Simulation summary

trigonal CoTeBr [P3m1]; r²SCAN+rVV10; bulk modulus B0: 33 GPa
rhombohedral ZrB2C [R-3m], keeping the UB2C lattice; GGA-PBEsol; avg. NN distance rNN: 1.737 Å; avg. 1NN shell distance (Zr site): 2.658 Å
Li7Cu [Pmmm]; MS2; calculated bandgap energy: 0.00 eV
monoclinic Cd2PbK2Te4 [C2/m]; TASK; calculated direct band gap: 2.158 eV